Computed values

Formula & Symmetry & Method & net magnetic moment μ [μB/atom] \\
\hline
In$_4$Zn$_7$MgAg$_4$Te$_{16}$ & I$\bar{4}$ & HSEsol & 0.00 \\